4H-SiC (P63mc), C-P pair (C_Si–P_Si), 4H polytype, charge -1, on the Si site with 4 C at 1.88 to 1.89 Å, atom: P with 4 C at 1.70 to 1.84 Å, part of the defect by DFT (r2SCAN) -> Bader charge of P (ground state) 2.44 e
WC (P-6m2), interstitial P diffusion, at rest: P in a C site, C expelled, highest 3D-diffusion saddle, P neighbours 2 C, 3 W, host W off lattice sites by DFT (r2SCAN) -> Bader charge of P 0.94 e, Bader volume of P 8.8 Å³
clean Ru(0001), P atom (bonded to 3 O and C) of intact adsorbed BuPO3H2, coverage = 0.63/nm2 by r2SCAN on r2SCAN+rVV10 geometries -> Bader charge of P (ground state) 3.46 e, Bader charge of P (with the core hole, counting its charge) 2.74 e, adsorbate's gain of Bader electrons with the core hole (which overstates the charge transfer) 0.41
hydroxylated monoclinic HfO2(-111) surface (2.3 terminal OH/nm², 2.3 bridging OH/nm²), P atom (in Cl2P; bonded to 2 Cl, and to O of the surface) of reacted PCl3 (split into Cl2P (on Hf and O) and Cl (on Hf)), coverage = 0.76/nm2 by r2SCAN on r2SCAN+rVV10 geometries (remark: other products may be lower) -> Bader charge of P (ground state) 1.81 e, Bader charge of P (with the core hole, counting its charge) 1.57 e, adsorbate's gain of Bader electrons with the core hole (which overstates the charge transfer) 0.46